We ran LDA on InGaSSe (P-6m2) and found that its electron effective mass is 0.11 m_e.